NaGdSSe (R3m, rhombohedral), +3% biaxial strain in the (0001) plane, other dimensions held | PBEsol | mean distance to the nearest neighbour 2.880 Å | shortest distance from Na to its first shell of neighbours 3.035 Å | longest distance from Na to its first shell of neighbours 3.050 Å
CdSnHg2Se4 (Pmmm, orthorhombic), -4.5% biaxial strain in the (001) plane, other dimensions held | PBEsol | mean distance to the nearest neighbour 2.732 Å | shortest distance from Se to its first shell of neighbours 2.732 Å | longest distance from Se to its first shell of neighbours 2.830 Å